compound & space group & system & functional & mean electron effective mass [electron masses] \\
\hline
Sn$_{2}$SiGeO$_{8}$ & Cmmm & 8 GPa & r2SCAN meta-GGA & 0.27 \\